formula, space group, case, functional, remark, net spin magnetic moment per cell [Bohr magnetons], largest local spin magnetic moment μ_spin [Bohr magnetons]
Be5CdO6, Cm, "neutral Be vacancy (site 1 of 5), 36-atom cell", DFT (LDA), -, 2, 0.266
Sn3GeO8, Pmmm, "neutral Sn vacancy (site 1 of 3), 24-atom cell", DFT-PBEsol, -, 4, 0.455
MgTe₂Zn, R3m, "V_Zn⁰ (site 1 of 2), 32-atom simulation cell", DFT-r2SCAN, "doubtful: the moment doesn't fit the electron count, so bands are partly filled on this k-mesh", 1.888, 0.213
Al₈SSe₇, Cm, "Si_Al (site 8 of 8), substituted fraction x = 1/16", DFT-HSE06, doubtful, 0.500, 0.017
CaMo₂O₈Pb, I-4, "V_Mo⁰ (site 2 of 2), 24-atom simulation cell", r2SCAN+rVV10, -, 2, 0.799
Na2NiO2, C2/m, "Cu substituting for Ni, 1 in 7", DFT-r2SCAN, -, 1, 0.616
GaAl6P7, Cm, "Ti substituting for Al (site 3 of 6), 1 in 18", DFT-r2SCAN, -, 1, 0.731
thortveitite-type In2Ge2O7, C2/m, "N substituting for O (site 3 of 3), 1 in 21", DFT-PBEsol, -, 1, 0.578
Ge₃N₈Si₃, C2, "V_Ge⁰ (site 2 of 2), 28-atom simulation cell", PBE+D3, -, 4, 0.589
Hf2ZrSe6, P-3m1, "P substituting for Se (site 2 of 3), 16.7% P", rSCAN, doubtful, 0.149, 0.049
InGa2Al2As5, R3m, "Sn substituting for Ga (site 1 of 2), 25% Sn", DFT-r2SCAN, doubtful, 0.440, 0.069
Mo4S3Se2Te3, P3m1, "Fe substituting for Mo (site 2 of 4), 1 in 12", PBE+D3(BJ), "doubtful: the moment doesn't fit the electron count, so bands are partly filled on this k-mesh", 1.638, 1.264